Computed values

Ru5Mg2B4 in No. 55, r2SCAN-relaxed structure, c < a < b by r2SCAN + SOC → ballistic conductance per area (across the (111) plane) 0.523 ×10¹⁵ S/m²